Simulation summary

C2H6 adsorbed on amorphous HfO2 with 6.7 F per nm² (coverage 0.84 per nm², intact) was studied in r2SCAN+rVV10 (remark: one small patch, and a learned potential made the glass; the surface is metastable, as it has a lower form), where its slab deformation energy equals 0.03 eV, its adsorbate distortion energy equals 0.02 eV, its interaction energy of the strained adsorbate and surface in the distortion/interaction analysis equals -0.53 eV and its adsorption energy contribution from nonlocal vdW correlation equals -0.25 eV.
Within r2SCAN molecular dynamics, one impact of a neutral 25 eV Ar atom on trimethylsilylated α-cristobalite SiO2(101) (2.4 OSiMe3/nm², 2.4 OH/nm²) (perpendicular incidence, aimed 0.1 Å off the highest Si atom, path 0.87 Å from H (2.2 Å above the top) and 1.28 Å from C (1.2 Å above the top), substrate at 0 K) (remark: the total energy wasn't well conserved; one trajectory, not a mean) is found to have a kinetic energy of the retained atoms at the end of the 403 fs run of 3.95 eV, a final potential energy gain after 403 fs of 9.67 eV and an energy lost to the surrounding solid (modeled as damping) by the end of the simulation at 403 fs of 9.65 eV.